Relaxed structures from a DFT study of these cases:
- Pt on Si's site with added H near the interface of SiO2 on Si0.75Ge0.25(001) strained to Si
- Pt on Si's site near the interface of SiO2 on Si0.75Ge0.25(001) strained to Si

They can include metastable forms and reference structures, such as a clean host or a free molecule. Learned potentials proposed many of the starting structures, and made any amorphous part.

A periodic cell (Ge20H6O69PtSi112), relaxed in r2SCAN:
208
Lattice="10.8886 0 0 0 10.8886 0 0.5327 0.1803 30.2467" pbc="T T T"
O 2.787 8.187 0.132
O 8.309 2.691 0.225
Si 4.363 4.116 0.634
Si 1.625 7.096 0.575
Si 3.91 9.307 0.605
Si 1.248 1.269 0.707
Si 7.224 1.558 0.743
Si 7.417 7.363 0.735
Si 9.106 9.091 0.717
Si 9.416 3.768 0.813
Si 2.772 5.41 1.835
Si 2.798 0.024 1.95
Si 8.279 5.503 1.941
Si 0.059 8.191 1.941
Si 5.547 8.186 1.922
Si 5.652 2.759 2.027
Si 8.258 10.834 2.072
Si 10.906 2.603 2.166
Si 4.168 6.762 3.244
Si 4.188 1.391 3.294
Si 1.466 4.062 3.305
Si 9.661 6.783 3.338
Si 1.437 9.536 3.321
Si 6.961 4.126 3.383
Si 6.82 9.533 3.383
Si 9.582 1.258 3.498
Si 2.83 8.152 4.638
Si 2.845 2.74 4.68
Ge 0.089 5.393 4.732
Ge 5.487 5.419 4.727
Si 8.259 8.154 4.676
Si 8.271 2.725 4.764
Ge 0.088 10.796 4.822
Ge 5.472 10.894 4.755
Ge 1.497 1.373 6.117
Si 4.136 4.054 6.145
Ge 1.477 6.812 6.103
Ge 6.908 6.808 6.115
Si 4.123 9.489 6.108
Ge 6.896 1.364 6.162
Si 9.62 4.037 6.153
Si 9.577 9.427 6.158
Si 5.507 2.724 7.519
Si 10.981 2.696 7.511
Si 2.778 5.415 7.52
Si 8.269 5.409 7.503
Si 10.964 8.123 7.531
Si 5.503 8.166 7.482
Si 2.807 10.846 7.508
Si 8.252 10.803 7.518
Si 9.638 1.284 8.829
Si 4.146 1.351 8.845
Si 4.111 6.838 8.834
Si 1.412 4.051 8.9
Si 6.908 4.053 8.858
Si 9.609 6.761 8.893
Si 6.891 9.441 8.891
Si 1.449 9.489 8.88
Si 8.295 2.641 10.158
Si 2.812 2.713 10.222
Ge 5.474 5.452 10.164
Ge 5.479 10.828 10.208
Ge 10.901 5.373 10.342
Si 8.268 8.089 10.288
Si 2.789 8.164 10.285
Ge 10.963 10.816 10.291
Ge 6.905 1.319 11.562
Si 4.149 4.086 11.578
Ge 1.504 1.355 11.662
Si 9.502 3.938 11.694
Ge 6.878 6.699 11.698
Ge 1.432 6.789 11.734
Si 9.608 9.426 11.693
Si 4.147 9.531 11.672
Si 5.729 2.937 12.855
Si 7.573 4.695 12.9
Si 11.008 2.707 13.038
Si 5.558 8.21 12.998
Si 8.249 10.852 12.989
Si 2.919 5.434 13.081
Si 2.921 10.962 13.111
Si 10.848 8.046 13.172
Si 9.602 1.341 14.309
Si 1.441 9.465 14.284
Si 4.377 1.578 14.417
Si 1.533 4.061 14.395
Si 4.3 6.885 14.413
Si 6.935 9.508 14.396
Pt 9.514 6.632 14.628
Si 7.888 4.946 15.159
Si 10.945 10.787 15.588
Si 2.831 8.215 15.691
Ge 5.664 0.114 15.866
Si 8.571 2.78 15.881
Si 3.142 3.025 15.929
Si 8.327 8.216 15.866
Ge 11.109 5.359 15.967
Ge 5.854 5.894 15.99
O 1.148 0.913 16.276
Si 3.995 9.714 17.037
Si 4.281 4.666 17.123
Si 9.48 9.802 17.116
Si 7.372 1.245 17.18
Si 1.867 6.647 17.154
Si 10.3 3.531 17.257
O 2.561 2.508 17.427
Si 1.036 1.928 17.529
Ge 6.933 7.366 17.634
O 3.068 5.649 17.663
H 3.06 10.641 17.727
O 8.419 10.954 17.653
O 5.033 4 18.404
O 6.836 2.051 18.494
O 1.152 7.275 18.475
O 10.045 9.033 18.455
H 9.849 3.88 18.621
Si 5.308 8.71 18.647
O 0.597 1.066 18.834
Si 6.365 3.461 19.138
O 7.58 4.549 19.118
O 9.623 6.476 19.184
Si 10.671 7.728 19.199
Si 8.037 6.102 19.402
O 5.882 10.004 19.485
O 4.65 7.699 19.772
Si 11.055 1.215 20.39
O 9.446 1.173 20.688
O 5.926 3.172 20.654
O 11.068 8.173 20.704
O 0.751 2.633 20.872
O 7.817 6.353 21.006
Si 5.662 10.501 21.01
O 4.668 0.874 21.113
O 0.791 10.792 21.119
O 3.323 3.086 21.217
Si 4.561 7.763 21.393
Si 4.762 2.44 21.501
O 1.624 5.03 21.634
O 7.098 10.97 21.552
Si 10.971 9.45 21.694
Si 8.657 0.308 21.83
Si 1.837 3.41 21.776
O 3.051 7.356 21.806
O 4.996 9.267 21.84
O 9.39 9.755 21.917
O 5.538 6.708 22.122
Si 7.028 6.165 22.413
Si 2.364 6.114 22.584
O 7.014 4.616 22.904
O 5.216 2.625 23.043
O 0.79 9.134 23.1
O 8.768 1.058 23.252
O 1.583 2.861 23.271
O 3.522 5.278 23.351
O 7.66 7.042 23.62
O 1.369 6.667 23.723
Si 6.234 3.572 23.875
H 2.026 3.268 24.023
Si 0.66 8.016 24.252
O 10.015 7.668 24.51
Si 8.103 1.241 24.708
O 7.23 2.606 24.702
O 5.376 4.436 24.945
Si 3.933 5.152 24.901
Si 8.55 7.232 24.958
O 7.194 10.825 25.094
O 2.762 4.217 25.534
O 4.01 6.61 25.578
O 1.317 8.554 25.608
O 9.324 1.425 25.75
O 8.627 5.819 25.764
O 7.978 8.414 25.915
O 5.45 8.841 25.914
H 2.762 10.594 26.032
Si 6.883 9.593 26.118
O 0.739 2.712 26.358
Si 4.551 7.697 26.651
Si 2.13 9.443 26.685
Si 2.013 3.588 26.823
Si 10.148 2.244 26.863
O 9.333 3.611 27.201
Si 8.923 5.183 27.226
O 3.282 8.461 27.307
O 3.074 2.631 27.572
O 6.899 10.232 27.611
O 5.233 4.178 27.659
O 5.416 6.86 27.749
O 1.594 4.81 27.784
O 1.107 9.985 27.817
O 10.139 6.037 27.908
O 5.327 1.468 27.97
O 10.354 1.21 28.101
O 7.572 5.326 28.095
Si 4.521 2.839 28.252
Si 5.988 5.459 28.336
Si 6.121 0.251 28.7
Si 0.543 5.545 28.763
Si 10.995 10.778 28.808
O 9.874 9.749 29.383
O 1.344 6.749 29.484
H 7.661 7.32 29.546
O 5.084 10.193 29.513
O 7.194 0.944 29.68
O 4.366 3.13 29.839
O 10.89 4.464 29.83
H 2.295 2.372 29.938
O 5.708 5.388 29.939
O 0.887 0.335 30.147

A periodic cell (Ge20H6O69PtSi112, charge -1, net moment 1 μB), relaxed in r2SCAN:
208
Lattice="10.8886 0 0 0 10.8886 0 0.5327 0.1803 30.2467" pbc="T T T"
O 2.795 8.226 0.118
O 8.308 2.736 0.204
Si 4.375 4.124 0.63
Si 1.639 7.127 0.558
Si 3.919 9.342 0.605
Si 1.273 1.297 0.69
Si 7.237 1.591 0.731
Si 7.435 7.406 0.735
Si 9.131 9.125 0.726
Si 9.423 3.804 0.798
Si 2.784 5.442 1.816
Si 2.821 0.069 1.949
Si 8.307 5.548 1.934
Si 0.085 8.226 1.938
Si 5.561 8.23 1.916
Si 5.672 2.791 2.033
Si 10.911 2.633 2.141
Si 8.277 10.88 2.064
Si 4.179 6.806 3.23
Si 4.2 1.437 3.305
Si 1.463 4.111 3.281
Si 9.686 6.831 3.342
Si 1.454 9.586 3.316
Si 6.983 4.184 3.371
Si 6.83 9.588 3.374
Si 9.59 1.313 3.493
Si 2.852 8.208 4.63
Si 2.845 2.809 4.66
Ge 0.116 5.447 4.744
Ge 5.513 5.484 4.712
Si 8.282 8.22 4.66
Ge 5.493 0.058 4.766
Si 8.291 2.793 4.76
Ge 0.108 10.861 4.81
Ge 1.496 1.458 6.106
Si 4.147 4.125 6.112
Ge 1.512 6.881 6.111
Ge 6.931 6.886 6.099
Si 4.134 9.543 6.117
Si 9.584 9.512 6.144
Ge 6.906 1.452 6.157
Si 9.633 4.101 6.165
Si 2.823 0.06 7.484
Si 5.491 2.803 7.501
Si 10.991 2.766 7.536
Si 2.851 5.497 7.52
Si 8.265 5.479 7.497
Si 5.545 8.241 7.489
Si 10.977 8.213 7.504
Si 8.27 10.909 7.509
Si 6.861 4.14 8.845
Si 9.62 6.848 8.849
Si 1.445 9.622 8.831
Si 4.163 1.427 8.861
Si 9.604 1.389 8.875
Si 1.491 4.117 8.868
Si 4.212 6.892 8.869
Si 6.898 9.578 8.885
Si 8.184 2.746 10.17
Ge 10.975 5.461 10.226
Si 8.275 8.211 10.22
Si 2.885 8.348 10.153
Ge 5.51 0.072 10.27
Si 2.861 2.791 10.258
Ge 5.532 5.494 10.305
Ge 10.97 10.924 10.306
Si 9.509 4.068 11.516
Ge 1.541 6.97 11.478
Ge 1.502 1.468 11.697
Ge 6.852 1.469 11.726
Si 4.151 4.13 11.72
Ge 6.968 6.875 11.713
Si 9.582 9.512 11.662
Si 4.14 9.65 11.7
Si 10.903 2.854 12.924
Si 10.963 8.097 12.95
Si 8.371 5.434 13.043
Si 2.788 5.584 12.962
Si 5.537 8.286 13.009
Si 8.216 10.875 13.013
Si 2.821 0.108 13.175
Si 5.497 2.856 13.207
Si 0.677 4.943 13.836
Si 9.645 1.357 14.243
Si 1.413 9.421 14.277
Pt 9.874 6.603 14.36
Si 4.23 6.899 14.351
Si 7.042 4.166 14.495
Si 6.903 9.531 14.463
Si 4.076 1.579 14.63
Si 10.905 10.745 15.548
Si 8.454 2.69 15.745
Si 8.409 8.07 15.668
Si 2.794 8.162 15.707
Ge 5.771 5.719 15.798
Ge 5.544 0.096 15.893
Ge 1.081 4.637 16.078
Si 2.981 3.048 16.343
O 1.151 0.742 16.357
Si 9.398 9.685 17.008
Si 7.333 1.153 17.13
Si 10.248 3.413 17.108
Si 3.992 9.595 17.103
Si 2.012 6.507 17.204
Si 4.35 4.663 17.273
Ge 7.009 7.157 17.452
Si 0.887 1.732 17.609
O 8.352 10.837 17.589
O 2.406 2.336 17.759
O 3.353 5.83 17.889
H 3.075 10.456 17.9
O 10.029 8.942 18.346
H 9.906 4.006 18.413
O 1.122 7.15 18.403
O 6.894 1.983 18.475
O 5.234 4.087 18.507
Si 5.407 8.53 18.593
O 0.41 0.853 18.88
Si 10.675 7.678 19.126
Si 6.502 3.377 19.187
O 7.758 4.404 19.235
O 9.639 6.428 19.229
Si 8.068 6.009 19.377
O 5.986 9.827 19.462
O 4.802 7.531 19.767
Si 11.007 1.134 20.434
O 11.115 8.174 20.612
O 6.017 3.029 20.678
O 9.408 1.123 20.769
O 0.776 2.553 20.813
O 4.705 0.767 21.037
O 7.758 6.337 20.965
Si 5.687 10.376 20.956
O 3.372 2.986 21.18
O 0.78 10.767 21.218
Si 4.589 7.658 21.363
Si 4.807 2.322 21.47
O 1.657 4.928 21.589
O 7.088 10.849 21.592
Si 1.877 3.309 21.718
O 3.062 7.253 21.734
Si 10.977 9.377 21.677
O 4.964 9.181 21.793
Si 8.643 0.197 21.867
O 9.39 9.648 21.91
O 5.529 6.65 22.2
Si 7.033 6.111 22.395
Si 2.381 6.024 22.534
O 7.023 4.555 22.877
O 5.233 2.523 23.026
O 0.791 9.02 23.076
O 1.62 2.761 23.217
O 8.782 0.927 23.297
O 3.535 5.205 23.323
O 7.698 6.978 23.597
O 1.381 6.569 23.679
Si 6.242 3.502 23.838
H 2.059 3.175 23.967
Si 0.68 7.913 24.232
O 10.043 7.573 24.538
Si 8.115 1.196 24.73
O 7.256 2.565 24.677
O 5.382 4.36 24.913
Si 3.955 5.105 24.869
Si 8.556 7.178 24.949
O 7.188 10.804 25.14
O 2.774 4.199 25.524
O 4.057 6.567 25.542
O 1.352 8.461 25.579
O 9.336 1.408 25.769
O 8.598 5.773 25.771
O 7.987 8.378 25.893
O 5.46 8.818 25.917
H 2.773 10.521 25.988
Si 6.896 9.555 26.137
O 0.757 2.712 26.357
Si 4.568 7.655 26.63
Si 2.139 9.377 26.653
Si 2.035 3.585 26.821
Si 10.171 2.234 26.868
O 9.352 3.595 27.216
Si 8.941 5.166 27.232
O 3.289 8.401 27.289
O 3.102 2.631 27.568
O 5.277 4.166 27.649
O 6.918 10.187 27.636
O 5.447 6.838 27.729
O 1.626 4.812 27.781
O 1.109 9.943 27.77
O 5.36 1.462 27.942
O 10.17 6.036 27.867
O 10.399 1.203 28.102
O 7.61 5.318 28.129
Si 4.556 2.832 28.242
Si 6.02 5.447 28.337
Si 6.145 0.251 28.695
Si 0.568 5.561 28.745
Si 11.045 10.765 28.79
O 9.915 9.763 29.388
O 1.359 6.775 29.463
H 7.683 7.363 29.544
O 5.087 10.223 29.509
O 7.212 0.963 29.668
O 4.407 3.125 29.829
O 10.899 4.492 29.81
H 2.305 2.423 29.935
O 5.719 5.395 29.932
O 0.985 0.327 30.097

A periodic cell (Ge20H6O69PtSi112, charge +1, net moment 1 μB), relaxed in HSE06:
208
Lattice="10.8886 0 0 0 10.8886 0 0.5327 0.1803 30.2467" pbc="T T T"
O 2.833 8.19 0.179
O 8.336 2.715 0.277
Si 4.418 4.124 0.639
Si 1.674 7.096 0.604
Si 3.95 9.314 0.645
Si 1.292 1.269 0.714
Si 7.261 1.567 0.77
Si 7.473 7.376 0.78
Si 9.161 9.104 0.756
Si 9.454 3.78 0.854
Si 2.834 5.42 1.855
Si 2.831 0.029 1.979
Si 8.336 5.524 1.986
Si 0.11 8.198 1.969
Si 5.598 8.201 1.951
Si 5.691 2.769 2.053
Si 8.305 10.85 2.097
Si 0.067 2.605 2.18
Si 4.223 1.403 3.319
Si 1.522 4.069 3.315
Si 4.22 6.777 3.262
Si 1.481 9.543 3.347
Si 7.011 4.147 3.397
Si 9.717 6.808 3.381
Si 6.869 9.551 3.406
Si 9.627 1.277 3.516
Si 2.893 2.76 4.705
Ge 5.547 5.444 4.739
Si 2.887 8.169 4.65
Si 8.313 8.192 4.704
Si 8.327 2.755 4.772
Ge 0.16 5.407 4.753
Ge 0.135 10.816 4.835
Ge 5.52 10.912 4.779
Ge 1.534 1.391 6.136
Si 4.208 4.075 6.149
Ge 1.556 6.829 6.124
Ge 6.961 6.839 6.132
Si 4.167 9.501 6.128
Ge 6.943 1.411 6.165
Si 9.679 4.056 6.167
Si 9.62 9.479 6.187
Si 0.142 2.721 7.54
Si 5.56 2.754 7.542
Si 2.893 5.44 7.532
Si 8.319 5.426 7.502
Si 5.559 8.198 7.507
Si 11.018 8.151 7.513
Si 2.861 10.874 7.517
Si 8.302 10.892 7.537
Si 4.196 1.379 8.862
Si 9.649 1.378 8.901
Si 1.538 4.053 8.87
Si 6.97 4.081 8.881
Si 4.232 6.833 8.89
Si 9.664 6.788 8.853
Si 1.493 9.51 8.861
Si 6.918 9.543 8.874
Ge 11.025 5.397 10.227
Si 2.876 8.207 10.24
Si 8.304 8.166 10.176
Si 2.897 2.733 10.265
Si 8.305 2.747 10.282
Ge 5.592 5.428 10.272
Ge 5.532 10.911 10.267
Ge 11.015 10.86 10.261
Ge 1.548 6.77 11.617
Si 9.593 9.476 11.595
Ge 1.538 1.36 11.662
Ge 6.903 1.417 11.7
Si 4.237 4.067 11.681
Si 9.689 4.072 11.672
Ge 6.993 6.858 11.669
Si 4.165 9.561 11.671
Si 10.922 8.056 12.904
Si 11.032 2.704 13.027
Si 5.553 8.225 12.986
Si 8.243 10.81 12.969
Si 2.927 5.434 13.053
Si 8.399 5.484 13.057
Si 2.832 10.87 13.12
Si 5.563 2.805 13.154
Si 9.61 1.281 14.24
Si 1.371 9.377 14.297
Si 1.536 4.066 14.357
Si 4.27 6.88 14.372
Si 6.905 9.5 14.394
Si 4.171 1.417 14.512
Si 7.02 4.184 14.498
Pt 9.633 6.866 14.489
Si 10.874 10.729 15.576
Si 8.376 2.651 15.675
Si 2.798 8.156 15.682
Ge 11.071 5.39 15.832
Ge 5.772 5.746 15.851
Si 8.228 8.173 15.876
Ge 5.582 10.908 15.893
Si 3.012 2.975 15.958
O 1.045 0.855 16.307
Si 10.058 3.588 16.993
Si 7.296 1.176 17.138
Si 4.203 4.606 17.091
Si 1.819 6.595 17.131
Si 3.943 9.617 17.075
Si 9.402 9.756 17.11
O 2.303 2.594 17.428
Si 0.799 1.972 17.452
O 3.016 5.608 17.64
Ge 6.887 7.173 17.563
O 8.367 10.925 17.633
H 3.019 10.565 17.753
H 9.615 3.975 18.341
O 6.791 2.038 18.417
O 5.013 3.994 18.355
O 1.081 7.224 18.426
O 9.985 8.977 18.421
Si 5.284 8.583 18.645
O 11.191 1.211 18.78
Si 6.311 3.415 19.117
O 7.54 4.48 19.157
O 9.574 6.434 19.189
Si 10.619 7.685 19.179
Si 8.005 6.025 19.419
O 5.879 9.879 19.461
O 4.693 7.563 19.782
Si 10.923 1.252 20.376
O 5.838 3.101 20.606
O 9.337 1.2 20.74
O 11.04 8.159 20.657
O 0.681 2.625 20.886
O 4.632 0.802 21.044
O 7.76 6.319 20.999
Si 5.624 10.426 20.975
O 0.704 10.792 20.982
O 3.257 2.999 21.244
Si 4.547 7.688 21.4
Si 4.705 2.359 21.481
O 7.042 10.901 21.546
Si 10.933 9.455 21.622
O 1.585 4.985 21.656
Si 8.59 0.266 21.849
Si 1.781 3.367 21.802
O 3.03 7.286 21.763
O 4.934 9.212 21.801
O 9.353 9.729 21.859
O 5.529 6.689 22.187
Si 7.016 6.12 22.435
Si 2.32 6.088 22.585
O 6.974 4.565 22.888
O 5.205 2.544 23.005
O 0.781 9.169 23.015
O 8.715 0.965 23.286
O 1.517 2.822 23.292
O 3.467 5.266 23.369
O 7.704 6.975 23.62
O 1.325 6.706 23.684
Si 6.195 3.509 23.85
H 1.947 3.23 24.048
Si 0.655 8.08 24.199
O 10.009 7.773 24.498
Si 8.082 1.214 24.742
O 7.198 2.567 24.687
O 5.325 4.361 24.913
Si 3.911 5.124 24.905
Si 8.582 7.236 24.956
O 7.182 10.811 25.167
O 1.355 8.643 25.519
O 2.734 4.213 25.554
O 4.045 6.575 25.583
O 9.318 1.453 25.752
O 8.738 5.834 25.764
O 7.949 8.38 25.918
O 5.436 8.833 25.966
H 2.828 10.617 26.095
Si 6.875 9.566 26.166
O 0.757 2.692 26.405
Si 4.538 7.669 26.668
Si 2.143 9.455 26.67
Si 10.151 2.244 26.878
Si 2.029 3.574 26.858
O 9.359 3.622 27.222
Si 8.974 5.2 27.234
O 3.242 8.414 27.291
O 3.12 2.637 27.587
O 5.298 4.164 27.671
O 6.913 10.198 27.664
O 1.622 4.786 27.831
O 5.393 6.844 27.78
O 1.093 9.974 27.789
O 10.183 6.035 27.947
O 5.366 1.463 28.002
O 10.338 1.192 28.104
O 7.605 5.381 28.064
Si 4.568 2.84 28.265
Si 6.025 5.46 28.339
Si 6.155 0.25 28.736
Si 0.583 5.541 28.8
Si 11.019 10.779 28.803
O 9.923 9.753 29.428
O 1.394 6.736 29.525
H 7.729 7.31 29.596
O 5.116 10.214 29.567
O 7.228 0.95 29.714
O 4.409 3.147 29.85
O 10.924 4.479 29.877
O 5.778 5.378 29.947
H 2.38 2.389 29.989
O 0.95 0.36 30.111

A periodic cell (Ge20H6O69PtSi112), relaxed in HSE06:
208
Lattice="10.8886 0 0 0 10.8886 0 0.5327 0.1803 30.2467" pbc="T T T"
O 2.816 8.209 0.167
O 8.321 2.731 0.265
Si 4.399 4.137 0.636
Si 1.658 7.113 0.597
Si 3.937 9.33 0.636
Si 1.279 1.292 0.713
Si 7.246 1.583 0.763
Si 9.436 3.799 0.847
Si 7.455 7.399 0.775
Si 9.147 9.124 0.751
Si 2.814 5.437 1.85
Si 5.58 8.22 1.95
Si 2.819 0.049 1.971
Si 5.676 2.787 2.048
Si 8.318 5.544 1.977
Si 0.094 8.217 1.963
Si 8.288 10.869 2.093
Si 0.046 2.625 2.176
Si 4.205 1.425 3.316
Si 1.498 4.092 3.314
Si 4.199 6.796 3.26
Si 1.463 9.566 3.34
Si 6.992 4.17 3.392
Si 9.695 6.832 3.375
Si 6.849 9.573 3.404
Si 9.606 1.3 3.516
Si 2.863 8.192 4.648
Si 2.872 2.783 4.702
Ge 5.528 5.466 4.738
Si 8.292 8.214 4.704
Ge 5.501 0.047 4.779
Si 8.305 2.78 4.771
Ge 0.135 5.435 4.751
Ge 0.117 10.838 4.832
Ge 1.513 1.417 6.137
Si 4.185 4.099 6.149
Ge 1.528 6.856 6.125
Ge 6.937 6.865 6.135
Si 4.141 9.526 6.125
Ge 6.918 1.44 6.165
Si 9.652 4.088 6.166
Si 9.598 9.506 6.187
Si 5.535 2.78 7.547
Si 11.009 2.756 7.534
Si 2.866 5.466 7.53
Si 8.29 5.452 7.511
Si 5.527 8.222 7.506
Si 10.993 8.181 7.52
Si 2.84 10.9 7.52
Si 8.281 10.923 7.536
Si 4.174 1.404 8.873
Si 9.623 1.424 8.895
Si 1.52 4.077 8.874
Si 6.93 4.111 8.894
Si 9.639 6.815 8.86
Si 4.193 6.861 8.891
Si 1.468 9.547 8.868
Si 6.889 9.572 8.864
Ge 11.009 5.419 10.228
Si 2.838 8.23 10.249
Si 8.264 8.199 10.167
Si 2.876 2.756 10.282
Si 8.284 2.786 10.289
Ge 5.541 5.461 10.282
Ge 5.513 10.937 10.275
Ge 10.989 10.918 10.254
Ge 1.494 6.817 11.636
Si 9.568 9.533 11.555
Ge 1.51 1.396 11.691
Ge 6.886 1.447 11.709
Si 4.192 4.099 11.714
Si 9.659 4.117 11.682
Ge 6.958 6.871 11.655
Si 4.142 9.583 11.675
Si 10.787 8.073 12.88
Si 8.417 5.596 13.049
Si 5.532 8.243 12.987
Si 8.229 10.833 12.974
Si 11.007 2.76 13.053
Si 2.857 5.462 13.087
Si 2.803 10.873 13.132
Si 5.562 2.842 13.167
Si 9.616 1.292 14.252
Si 1.327 9.336 14.267
Si 1.45 4.135 14.447
Si 4.25 6.89 14.377
Si 6.926 9.473 14.401
Si 4.167 1.433 14.519
Si 7.065 4.222 14.488
Pt 9.81 6.73 14.539
Si 10.893 10.715 15.563
Si 8.383 2.649 15.698
Si 2.74 8.112 15.698
Ge 5.783 5.752 15.838
Si 8.338 8.104 15.768
Si 2.998 2.999 15.948
Ge 5.573 10.887 15.875
Ge 10.998 5.35 16.131
O 1.119 0.773 16.311
Si 7.302 1.131 17.124
Si 10.071 3.435 17.121
Si 4.236 4.598 17.089
Si 3.937 9.578 17.052
Si 9.427 9.702 17.07
Si 1.849 6.535 17.228
O 2.33 2.567 17.427
Si 0.86 1.872 17.468
Ge 6.961 7.182 17.507
O 8.364 10.853 17.589
O 3.112 5.62 17.726
H 3.055 10.511 17.801
O 5.065 3.918 18.308
O 6.855 1.983 18.443
O 10.018 8.94 18.397
H 9.623 3.679 18.506
O 1.169 7.235 18.532
Si 5.328 8.558 18.591
O 0.446 1.085 18.816
Si 6.36 3.378 19.093
O 7.569 4.465 19.137
O 9.622 6.404 19.189
Si 10.652 7.672 19.192
Si 8.038 6.014 19.381
O 5.894 9.868 19.422
O 4.746 7.543 19.748
Si 10.982 1.204 20.384
O 5.872 3.097 20.591
O 9.384 1.156 20.708
O 11.009 8.156 20.691
O 0.706 2.599 20.884
Si 5.648 10.411 20.931
O 4.664 0.794 21.026
O 7.782 6.307 20.971
O 0.742 10.772 21.068
O 3.287 2.984 21.231
Si 4.575 7.676 21.357
Si 4.739 2.35 21.459
O 7.069 10.879 21.506
O 1.615 4.968 21.632
O 3.056 7.274 21.731
Si 10.941 9.438 21.67
Si 8.608 0.265 21.83
Si 1.81 3.35 21.783
O 4.956 9.201 21.766
O 9.369 9.733 21.929
O 5.546 6.679 22.164
Si 7.035 6.115 22.401
Si 2.349 6.076 22.553
O 6.995 4.564 22.877
O 5.231 2.54 22.99
O 0.793 9.137 23.06
O 8.697 1.017 23.247
O 1.55 2.82 23.282
O 3.495 5.259 23.347
O 7.708 6.972 23.599
O 1.356 6.673 23.669
Si 6.209 3.514 23.837
H 1.98 3.241 24.03
Si 0.669 8.024 24.215
O 10.026 7.698 24.503
Si 8.09 1.232 24.718
O 7.202 2.581 24.698
O 5.336 4.364 24.901
Si 3.926 5.134 24.887
Si 8.573 7.219 24.943
O 7.203 10.82 25.146
O 2.744 4.238 25.548
O 4.062 6.589 25.558
O 1.346 8.563 25.558
O 9.339 1.46 25.717
O 8.687 5.822 25.766
O 7.965 8.39 25.892
O 5.452 8.843 25.947
H 2.794 10.583 26.045
Si 6.892 9.578 26.147
O 0.762 2.713 26.386
Si 4.559 7.676 26.649
Si 2.139 9.427 26.667
Si 2.034 3.592 26.846
Si 10.16 2.248 26.854
O 9.356 3.616 27.209
Si 8.964 5.193 27.23
O 3.269 8.419 27.287
O 3.119 2.648 27.572
O 6.917 10.212 27.645
O 5.299 4.169 27.662
O 1.622 4.796 27.827
O 5.418 6.847 27.753
O 1.103 9.964 27.79
O 10.182 6.036 27.918
O 5.358 1.468 27.992
O 10.35 1.189 28.071
O 7.61 5.363 28.088
Si 4.564 2.847 28.258
Si 6.026 5.462 28.337
Si 6.153 0.256 28.725
Si 0.575 5.552 28.79
Si 11.024 10.784 28.792
O 9.92 9.77 29.419
O 1.379 6.752 29.513
H 7.706 7.339 29.589
O 5.115 10.216 29.552
O 7.221 0.963 29.702
O 4.401 3.158 29.839
O 10.904 4.494 29.863
O 5.753 5.394 29.939
H 2.363 2.421 29.992
O 0.954 0.381 30.092
